According to r2SCAN+rVV10//rev-vdW-DF2, c-C(CHCH₃)CHCH(O)CHCH/Ru(101̄1) (remark: the same calculation in rev-vdW-DF2 missed its lab check) has a formation energy (against CH4(g), H2O(g) and H2(g)) of 5.40 eV. At the rev-vdW-DF2 level, CH₃CH₂C/Mo(110) (remark: this method missed its lab check) shows a formation energy (against CH4(g) and H2(g)) of 1.23 eV. At the HSE06 (relaxed in HSE06) level, a-InGaZnO₄ with interstitial F (at a site where it rests at charge -1 as a fluoride ion, with F bonded to Zn at 1.96 Å, In at 2.11 Å, Zn at 2.38 Å, Fermi level at the conduction band minimum, against ½F2) (remark: a learned potential made the glass; not checked against measurements; one site in one model) shows a formation energy (charge -1) of -3.00 eV.